## Ga5PAs4 (Cm), neutral As vacancy (site 1 of 4), 30-atom cell
DFT-LDA results
remark: doubtful
total spin moment per cell: 0.000 μB
max. atomic spin moment ms: 0.000 μB

## Cr3AlO4Cl4, neutral O vacancy (next to 4 Cr) in a sheet, 24-atom cell
DFT (PBE) results
total spin moment per cell: 18 μB
max. atomic spin moment ms: 3.104 μB

## MgInAlO4 (R3m), neutral Mg vacancy, 28-atom cell
DFT (PBEsol) results
total spin moment per cell: 2 μB
max. atomic spin moment ms: 0.330 μB

## hexagonal Cu₂InGaO₄ (No. 187), N(O) center (site 4 of 4), sublattice concentration 1/24
PBE+U results
total spin moment per cell: 1 μB
max. atomic spin moment ms: 0.185 μB

## rhombohedral LaN₃O₆ (No. 160), C(N) center, x_C = 16.7%
PBEsol+D3 results
total spin moment per cell: 1 μB
max. atomic spin moment ms: 0.585 μB

## trigonal CuI (No. 156), Te(I) center (site 3 of 6), x_Te = 5.56%
PBE+D3(BJ) results
remark: doubtful: the moment doesn't fit the electron count, so bands are partly filled on this k-mesh
total spin moment per cell: 0.555 μB
max. atomic spin moment ms: 0.065 μB

## CsCl-type CsBr, Se(Br) center, sublattice concentration 1/16
DFT-LDA results
total spin moment per cell: 1 μB
max. atomic spin moment ms: 0.838 μB

## hexagonal HCdOCl (No. 186), P(O) center, sublattice concentration 1/8
DFT-LDA results
total spin moment per cell: 0.914 μB
max. atomic spin moment ms: 0.211 μB

## triclinic GaAlN₂ (No. 1), C(N) center (site 3 of 6), sublattice concentration 1/12
WC results
total spin moment per cell: 0.998 μB
max. atomic spin moment ms: 0.518 μB

## 2H-WS₂ (No. 194), Sb(S) center, +2.4% biaxial strain in the (0001) plane, 1/16 doping
HSE06 hybrid DFT results
remark: doubtful
total spin moment per cell: 0.500 μB
max. atomic spin moment ms: 0.090 μB

## GaSc2N3 (P-3m1), Cd substituting for Ga, 1 in 4
DFT (PBE) results
remark: doubtful
total spin moment per cell: 0.290 μB
max. atomic spin moment ms: 0.026 μB

## zinc-blende ZnS (No. 216), N(S) center, x_N = 25%
DFT (PBE) results
remark: doubtful
total spin moment per cell: 0.290 μB
max. atomic spin moment ms: 0.048 μB

## monoclinic InGa₂Al₃N₆ (No. 8), neutral Va(N) center (next to 3 Al and 1 Ga), 36-atom host supercell
DFT (PBE) results
total spin moment per cell: 0.999 μB
max. atomic spin moment ms: 0.169 μB

## Li2Se (Immm), neutral Cu interstitial, under +0.5% of biaxial strain in the (110) plane, 24-atom cell
DFT-LDA results
remark: doubtful
total spin moment per cell: 0.001 μB
max. atomic spin moment ms: 0.000 μB

## LiO₄Br, S(Br) center in a sheet, sublattice concentration 1/4
DFT (PBEsol) results
total spin moment per cell: 1 μB
max. atomic spin moment ms: 0.203 μB

## tetragonal SiGe₃ (No. 115), neutral Va(Si) center, 32-atom host supercell
r2SCAN meta-GGA results
remark: doubtful: the moment doesn't fit the electron count, so bands are partly filled on this k-mesh
total spin moment per cell: 0.665 μB
max. atomic spin moment ms: 0.038 μB

## cubic CsAlO₂ (No. 227), Sn(Al) center, sublattice concentration 1/8
DFT (PBE) results
total spin moment per cell: 1 μB
max. atomic spin moment ms: 0.229 μB

## orthorhombic Hf₃ZrO₈ (No. 25), Y(Hf) center (site 2 of 2), sublattice concentration 1/6
optB88-vdW results
remark: doubtful
total spin moment per cell: 0.300 μB
max. atomic spin moment ms: 0.031 μB

## CuAu-type InGaP₂, neutral Va(P) center, 32-atom host supercell
DFT (PBEsol) results
remark: doubtful: the moment doesn't fit the electron count, so bands are partly filled on this k-mesh
total spin moment per cell: 0.723 μB
max. atomic spin moment ms: 0.047 μB

## orthorhombic GaAl₄P₅ (No. 44), neutral Va(P) center (next to 3 Al and 1 Ga), 30-atom host supercell
DFT-LDA results
remark: doubtful: the moment doesn't fit the electron count, so bands are partly filled on this k-mesh
total spin moment per cell: 0.886 μB
max. atomic spin moment ms: 0.214 μB

## monoclinic Mg₅ZnO₆ (No. 12), Au(Mg) center (site 3 of 3), x_Au = 6.67%
DFT (PBEsol) results
total spin moment per cell: 1 μB
max. atomic spin moment ms: 0.455 μB

## InTe, Sn substituting for In in a sheet, 1 in 18
DFT (PBEsol) results
remark: doubtful
total spin moment per cell: 0.500 μB
max. atomic spin moment ms: 0.046 μB

## monoclinic GeSi₂N₄ (No. 11), neutral Va(N) center (site 2 of 4), 28-atom host supercell
DFT (PBE) results
remark: doubtful
total spin moment per cell: 0.498 μB
max. atomic spin moment ms: 0.072 μB

## rhombohedral GaAlO₃ (No. 148), neutral Alᵢ center, 40-atom host supercell
DFT (PBEsol) results
total spin moment per cell: 0.999 μB
max. atomic spin moment ms: 0.221 μB

## WMoSTe3 (P3m1), In substituting for Mo, 1 in 4
rev-vdW-DF2 results
remark: doubtful: the moment doesn't fit the electron count, so bands are partly filled on this k-mesh
total spin moment per cell: 0.779 μB
max. atomic spin moment ms: 0.086 μB

## Hg2Zn2S3Se (P3m1), neutral Se-on-Hg antisite (next to 3 S and 1 Se), 32-atom cell
DFT (PBE) results
total spin moment per cell: 2 μB
max. atomic spin moment ms: 0.932 μB

## rhombohedral Sc₂GaAlO₆ (No. 146), neutral Va(Al) center, 40-atom host supercell
LAK results
total spin moment per cell: 3 μB
max. atomic spin moment ms: 0.521 μB

## tetragonal MgZn₂O₃ (No. 119), neutral Va(Mg) center, biaxially strained by -2.4% in the (001) plane, cell of 30 atoms
DFT (PBEsol) results
remark: doubtful: the moment doesn't fit the electron count, so bands are partly filled on this k-mesh
total spin moment per cell: 1.883 μB
max. atomic spin moment ms: 0.211 μB

## monoclinic LuScSi₂O₇ (No. 5), neutral Luᵢ center, 33-atom host supercell
AM05 results
total spin moment per cell: 0.998 μB
max. atomic spin moment ms: 0.227 μB

## sellaite (MgF₂), neutral Va(Mg) center, biaxially strained by -2.4% in the (001) plane, cell of 24 atoms
DFT (PBEsol) results
total spin moment per cell: 2 μB
max. atomic spin moment ms: 0.397 μB

## Hf2GeSiO8 (I-4m2), N substituting for O (next to 1 Si), 12.5% N
DFT (PBEsol) results
total spin moment per cell: 1 μB
max. atomic spin moment ms: 0.502 μB

## hexagonal InGa₂N₃ (No. 186), neutral Va(Ga) center (site 1 of 2), 36-atom host supercell
revPBE+D3 results
remark: doubtful: the moment doesn't fit the electron count, so bands are partly filled on this k-mesh
total spin moment per cell: 2.695 μB
max. atomic spin moment ms: 0.649 μB